First-principles data

the reaction Ni(PF3)4(g) + 1/2 [AlCl3]2(g) + 3/2 H2(g) → NiAl(s) + 4 PF3(g) + 3 HCl(g)
functional: optB88-vdW//rev-vdW-DF2
remark: this method missed its lab check, putting depositions too far uphill
electronic reaction energy: 4.51 eV
reaction free energy with each gas at 1 bar (200 °C): 1.28 eV
reaction free energy with each gas at 1 bar (300 °C): 0.66 eV
reaction free energy with each gas at 1 bar (400 °C): 0.06 eV

CHC(C)O_ads on molybdenum (321)
functional: rev-vdW-DF2
shortest bond from adsorbate C to surface Mo: 2.12 Å
shortest bond from adsorbate O to surface Mo: 2.14 Å
longest C-C bond length within the adsorbate: 1.44 Å
C-H bond length within the adsorbate: 1.10 Å
C-O bond length within the adsorbate: 1.41 Å

diamond cubic silicon (Fd$\bar{3}$m), technetium in an interstitial position ($\mathrm{Tc_{i}}$), lowest-energy configuration for each charge state
functional: r²SCAN
transition level above valence band (0/-1): 0.65 eV
pressure coefficient of the transition level's height above the valence band (0/-1): -8 meV/GPa
pressure coefficient of the transition level's depth below the conduction band (0/-1): -10 meV/GPa

clean TiN(100) surface, reaction Mo(NtBu)2(NMe2)2 → Mo(NtBu)2(NMe2)* + NMe2* (Mo(NtBu)2(NMe2)2 = bis(tert-butylimido)bis(dimethylamido)molybdenum) at a full inhibitor layer of aniline (bound by aniline → C6H6N* + ½ H2; 4.5 per nm²), surface cell area 1.78 nm²
functional: optB88-vdW//r2SCAN+rVV10
remark: not checked against measurements; from a constrained structure, not a true saddle
transition-state energy (relative to the separated reactants): 4.58 eV
shift of the transition-state energy by the inhibitor (inhibited less uninhibited surface, each at its best site): 7.20 eV

amorphous In-Ga-Zn oxide (In:Ga:Zn = 4:1:1), O atom (bonded to 2 In and 1 Ga at 1.90 to 2.09 Å), defect-free, quenched sample 3
functional: LAK on r2SCAN geometries
remark: such values missed their lab check; a learned potential made the glass
quadrupole coupling C_Q of ¹⁷O: 4.38 MHz

amorphous SiO2 with 4.1 Si-CH3 per nm², Cl atom (bonded to Ta; Cl-Ta 2.31 Å; one of 4 alike) of intact adsorbed TaCl5, coverage 0.69 per nm²
functional: HSE06 ΔSCF on r2SCAN+rVV10 geometries
remark: its lab check passed, but had no case like this; one small patch, and a learned potential made the glass
core-level Cl 2p3/2 binding energy (from the vacuum level of the adsorbate-free surface, calibrated to one measured line): 204.16 eV

sodium–silicon neutral-atom pair in isolation, lowest state found, referenced to the free atoms
functional: scalar-relativistic ωB97M-V
remark: not checked against measurements
interaction energy (0.1 Å apart): 11451.7 eV
interaction energy (0.125 Å apart): 8042.9 eV
interaction energy (0.15 Å apart): 5943.5 eV
interaction energy (0.2 Å apart): 3534.9 eV
interaction energy (0.25 Å apart): 2234.6 eV
interaction energy (0.3 Å apart): 1479.6 eV

amorphous In-Ga oxide (In:Ga = 1:5), Ga atom (bonded to 4 O at 1.83 to 1.86 Å) (the 2nd highest in coupling of 3 such), defect-free, quenched sample 2
functional: HSE06 on r2SCAN geometries
remark: such values missed their lab check; a learned potential made the glass
quadrupole coupling C_Q of ⁷¹Ga: 9.5 MHz

NO adsorbed on the Si-precovered (15.4 nm⁻²), Co/Si-terminated (100) surface of CoSi, supercell area of 1.17 nm²
functional: optB88-vdW//rev-vdW-DF2
remark: the same calculation in rev-vdW-DF2 missed its lab check on clean surfaces; the surface itself rearranges
adsorption energy (negative if bound): -2.89 eV
change in adsorption energy from the clean surface (positive if weaker): -0.42 eV

gas-phase dissociation SiH2(NCMe)⁺ → SiH(NCMe) + H⁺, NCMe: acetonitrile
functional: ωB97M-V//ωB97X-D3(BJ)
remark: not checked against measurements
dissociation energy at 0 K: 9.86 eV

hydrogen interstitial defect in a-Ga-Zn-O, Ga/Zn = 1/1, averaged across samples
functional: r²SCAN
remark: a learned potential made the glass; the activation energy is too high, to judge by measurements
long-range migration barrier from the deepest site (charge +1): 1.24 eV

aqueous cleavage of the Si-C bond of Si(OH)3-CH2Cl (a cluster model of a low-k film, as made or after a plasma) by F⁻, plus 3 explicit H2O, etchant conc. 1 M, proceeding associatively
functional: ωB97M-V/SMD//B3LYP-D4
remark: this method missed its lab check
electronic energy of the reactant complex relative to the separated reactants: -64.0 kJ/mol
electronic energy of the first transition state relative to the separated reactants (Si-F forms): -37.6 kJ/mol
electronic energy of the intermediate relative to the separated reactants (adduct): -48.0 kJ/mol
electronic energy of the second transition state relative to the separated reactants (Si-C breaks and H transfer): 57.0 kJ/mol
electronic energy of the product complex relative to the separated reactants: -136.4 kJ/mol

surface-hydroxylated m-HfO$_{2}$($\bar{1}$11) (2.3 OH_t and 2.3 OH_br per nm²), surface Hf atom (bonded to 6 O, and to O of the adsorbate; 1.6 Å below the adsorbate-free surface's top heavy atom) beside intact adsorbed benzaldehyde, surface concentration Γ = 0.76 nm⁻²
functional: r2SCAN ΔSCF on r2SCAN+rVV10 geometries
remark: its lab check passed, but had no case like this; less sure for a transition metal in a compound
core-level Hf 4f7/2 binding-energy shift (relative to the substrate's own line): 0.31 eV
initial-state part of the Hf 4f7/2 shift (relative to the substrate's own line): 0.21 eV
final-state (screening) part of the Hf 4f7/2 shift (relative to the substrate's own line): 0.10 eV

layered hexagonal (held flat) ZnO with Na on 25% of the cation sites and Ga on 25% of the cation sites, stress-free, one quasi-random Zn24Na12Ga12O48 cell
functional: r2SCAN+rVV10
effective coordination number of O: 4.0
mean bond length of O: 2.009 Å

amorphous InGaZnO$_{4}$ generated with a cooling rate of 3 K/ps, In atom (bonded to 5 O; 2.82 Å from the defect) at an O vacancy (charge +2; the missing O was bonded to 2 In, 1 Ga and 1 Zn; nearest metals In at 2.0 Å, Zn at 2.1 Å, Ga at 2.3 Å, In at 2.8 Å and In at 2.8 Å)
functional: r²SCAN
remark: not checked against measurements; a learned potential made the glass; includes a lasting rearrangement of the glass; without the cell's charged background, about 0.2 eV higher per unit of positive charge; with the core hole its sign may differ
initial-state In 1s binding-energy shift (relative to its element's mean in the defect-free film): 0.04 eV
initial-state In 1s binding-energy shift (relative to the same atom without the defect): 0.07 eV

gaseous CoF(CO)⁻, anion of: carbonylfluorocobalt
functional: ωB97M-V//ωB97X-D3(BJ)
remark: spin-contaminated
ground-state spin multiplicity: 2